{"formula": "Ti4Cu3", "sg": "P6/mmm", "xc": "LDA", "calculated energy gap [eV]": 0.0}
{"formula": "FeNi6", "sg": "I4/mmm", "xc": "PBEsol+DMFT", "long-time d-shell moment in the paramagnet (maximum over sites) [Bohr magnetons]": 2.328, "max. instantaneous d moment [Bohr magnetons]": 2.666}
{"formula": "LaBi2O4I", "sg": "P4/mmm", "case": "neutral I vacancy, 32-atom cell, from the pure elements", "xc": "SevenNet-0 (machine-learned potential)", "E_f [eV]": 1.2}
{"formula": "ordered InP0.8As0.2", "sg": "I-4", "case": "(100) facet, 14.0 Å film", "xc": "AM05", "remark": "doubtful: it includes the strain energy of another functional's geometry", "E_surf [J/m2]": 0.8}
{"formula": "Ti4AlSiC2", "sg": "P-6m2", "xc": "r²SCAN", "V/N [Å³/atom]": 13}
{"formula": "Cs2CaI2Cl2", "sg": "I4/mmm", "xc": "PET-MAD-S 1.6 (machine-learned potential)", "C44 [GPa]": 4.55, "highest Gamma-point phonon wavenumber of the calculated cell [cm-1]": 246.6, "Poisson's ratio (Voigt–Reuss–Hill average)": 0.301, "aggregate compressional wave velocity V_P [km s⁻¹]": 2.562, "transverse elastic wave velocity in the polycrystal [km s⁻¹]": 1.368, "θ_D^el [K]": 126.5}
{"formula": "copper(I) chromite", "sg": "C2/m", "case": "neutral Cu(Cr) center, 32-atom cell, from the pure elements", "xc": "optB88-vdW", "remark": "doubtful: it includes the strain energy of another functional's geometry", "E_f [eV]": 4.0}
{"formula": "Ag4Al3", "sg": "Cm", "case": "(010) facet, 5.9 Å film", "xc": "r²SCAN", "E_surf [J/m2]": 1.0}
{"formula": "HfNb2N", "sg": "P4/nmm", "case": "(100) facet, 9.7 Å film", "xc": "r2SCAN+SOC", "mean density of states in a window of roughly ±0.2 eV centred on E_F [states/eV per atom]": 0.779}
{"formula": "Cu3Au-type VPt3", "lab value": "VPt3 (phase not stated): ordered moment 1 μB (for V, 1.7 K, atomically ordered)", "xc": "HSE12s", "mean density of states in a window of roughly ±0.4 eV centred on E_F [states/eV per atom]": 0.417, "spin polarization near E_F [%]": 27.39, "largest local spin magnetic moment μ_spin [Bohr magnetons]": 1.961}
{"formula": "Sb4SeTe5", "sg": "Imm2", "case": "(100) surface, 6.5 Å film", "xc": "r²SCAN", "work function φ [eV]": 4.6}
{"formula": "InSbSe2", "sg": "R-3m", "case": "(11-20) facet, 14.6 Å film", "xc": "HSEsol", "calculated energy gap [eV]": 0.0}
{"formula": "W4Ir5Zn", "sg": "P4/mmm", "case": "neutral V(Ir) center (site 2 of 3), 40-atom cell, from the pure elements", "xc": "r²SCAN", "E_f [eV]": 3.9}
{"formula": "ordered In0.4Ga0.6P0.2As0.8", "sg": "Imm2", "case": "(100) facet, 8.2 Å film", "xc": "HSE", "electron affinity [eV]": 3.7}
{"formula": "Mo3Ru", "sg": "Pm-3n", "xc": "vdW-DF-C09", "mean density of states in a window of roughly ±0.4 eV centred on E_F [states/eV per atom]": 1.089}
{"formula": "AuGaSe2", "sg": "P4_2/m", "case": "I(Se) center, 1 in 16", "xc": "r²SCAN", "total spin magnetic moment of the cell [Bohr magnetons]": 1, "largest local spin magnetic moment μ_spin [Bohr magnetons]": 0.142}
{"formula": "GaAl5P3Sb3", "sg": "Pmm2", "xc": "DD-RSH-CAM", "calculated largest eigenvalue gap in the neighborhood of the Fermi level [eV]": 0.824, "calculated occupied-unoccupied gap [eV]": 0.824}
{"formula": "ordered In0.875Al0.125P0.25Sb0.75", "sg": "Pm", "case": "Sn(P) center (next to 4 In), 1 in 4", "xc": "LDA", "remark": "doubtful: it includes the strain energy of another functional's geometry", "substitutional energy [eV]": 0.5}
{"formula": "Ga5AlSb6", "sg": "Pmm2", "case": "In(Al) center, 1 in 4", "xc": "r²SCAN", "substitutional energy [eV]": 0.1}
{"formula": "MgGa2Al2", "sg": "I4/mmm", "xc": "PET-OMat-S (machine-learned potential)", "C44 [GPa]": 11.91, "Poisson's ratio (Voigt–Reuss–Hill average)": 0.383, "aggregate compressional wave velocity V_P [km s⁻¹]": 4.503, "transverse elastic wave velocity in the polycrystal [km s⁻¹]": 1.963, "θ_D^el [K]": 246.1}
{"formula": "ordered Hg0.4Zn0.6Se0.8Te0.2", "sg": "R3m", "case": "(010) facet, 8.4 Å film", "xc": "GGA-PBEsol", "electron affinity [eV]": 4.4}
{"formula": "AtBr2Cl", "sg": "Cmc2_1", "xc": "r2SCAN+D3(BJ)", "remark": "doubtful: it relaxed to a cell whose proportions differ from the given one's by over 8%", "static dielectric constant ε_0": 11}
{"formula": "Ag3AuCu2Ga4", "sg": "Amm2", "xc": "r²SCAN", "V/N [Å³/atom]": 16}
{"formula": "Sr3MgAg8", "sg": "Cm", "xc": "HSEsol", "mean density of states in a window of roughly ±0.4 eV centred on E_F [states/eV per atom]": 0.432}